Calculated properties

Q: What does HSE12s give for the (001) surface of NaCuF3 in Pnma (8.1 Å film)?
A: The largest spin moment on one atom is 0.876 μB.

Task: estimate the r2SCAN result for a substitutional Ti impurity at the In site in In1 Sb1 (1 out of 16).
Answer: lattice constant a 6.540 Å, mean distance from the doped site to its 4 nearest neighbours 2.736 Å and change in volume per atom -0.839 %

Task: estimate the PBEsol result for a neutral Mo-on-Ti antisite in HfTiMo2N2 in Pm (24-atom cell) (remark: doubtful: the average over energy may be far from the value at the Fermi level itself, and can even change the other way).
Answer: density of states within about 0.4 eV of the Fermi level 0.493 states/eV per atom

Task: estimate the r2SCAN result for Bi on a lattice site in Al in I4/mmm, #139 (1 out of 36).
Answer: density of states within about 0.4 eV of the Fermi level 0.368 states/eV per atom

Q: What does HSE06 give for AuCd-type NbPt(100) (6.9 Å thick film) (remark: doubtful: it includes the strain energy of another functional's geometry)?
A: The surface energy is 2.42 J/m².

Q: What does r²SCAN+SOC give for Ag1 Cu1 I6 Rh1 in R3, #146 (remark: doubtful: it includes the strain energy of another functional's geometry)?
A: The formation energy is -0.39 eV per atom.

Task: estimate the optB88-vdW result for a neutral N monovacancy (site 1 of 3) in C3 N3 Nb5 W1 in P3m1, #156 (48-atom simulation cell, with respect to the elemental phases) (remark: doubtful: it includes the strain energy of another functional's geometry).
Answer: formation energy 3.99 eV

Q: What does PBEsol give for Cs1 Na1 Sb1(100) in I4/mmm, #139 (10.9 Å thick film)?
A: The calculated band gap is 0.00 eV.

Q: What does LDA give for L21 TaNi2Al(110) (8.4 Å thick film) (remark: doubtful: it includes the strain energy of another functional's geometry)?
A: The surface energy is 2.39 J/m².

Q: What does HSEsol give for Al2 As1 In1 P2(010) in Cm, #8 (10.0 Å thick film)?
A: The electron affinity is 4.27 eV.

Q: What does PET-OMat-S (machine-learned potential) give for In1 Ni1 Y1(10-10) in P-62m, #189 (6.4 Å thick film)?
A: The surface energy is 1.23 J/m².

Q: What does PBEsol+SOC give for Al5 Mn1(10-10) in P6322, #182 (4.1 Å thick film)?
A: The net magnetic moment is 0.38 μB per atom.

Task: estimate the r2SCAN result for Ag6 Au1 In2 in C2/m, #12.
Answer: formation energy -0.08 eV per atom

Task: estimate the N12-SX result for TmCrO4 in I41/amd.
Answer: calculated band gap 1.38 eV

Q: What does HSE06 give for Al2 Mg1 Zn2(100) in I4/mmm, #139 (11.6 Å thick film)?
A: The calculated band gap is 0.00 eV.

Task: estimate the r2SCAN result for a substitutional Fe impurity at the Cd site in chalcopyrite CdGeAs2 in I-42d, #122 (1 out of 8).
Answer: net spin moment of the cell 3.999 μB and largest spin moment on one atom 3.303 μB